Al(CH$_3$)$_3$ adsorbed on the Cl-precovered Al-terminated θ-CuAl$_2$(001) surface (8.2 Cl atoms/nm²), surface cell area 1.46 nm²; rev-vdW-DF2 (remark: the surface itself rearranges); minimum bond length from adsorbed-species carbon to surface aluminum: 2.06 Å; longest intra-adsorbate Al-C bond length: 2.30 Å
CH3CN adsorbed on Al/Ni-terminated NiAl(110); rev-vdW-DF2; minimum bond length from adsorbed-species carbon to surface aluminum: 2.10 Å; minimum bond length from adsorbed-species carbon to surface nickel: 2.17 Å; minimum bond length from adsorbed-species nitrogen to surface aluminum: 1.83 Å; minimum bond length from adsorbed-species nitrogen to surface nickel: 2.01 Å; carbon–hydrogen bond length in the adsorbate: 1.10 Å; d(C–C) in the adsorbate: 1.51 Å
Al(CH3CH(CH2)CH3)2(acac) adsorbed on Al-terminated RuAl(100), acac: acetylacetonate; rev-vdW-DF2; minimum bond length from adsorbed-species carbon to surface aluminum: 2.21 Å; minimum bond length from adsorbed-species oxygen to surface aluminum: 1.92 Å; longest intra-adsorbate Al-C bond length: 2.00 Å; longest C–C bond in the adsorbed species: 1.54 Å; longest intra-adsorbate Al-O bond length: 1.89 Å; longest intra-adsorbate C-O bond length: 1.48 Å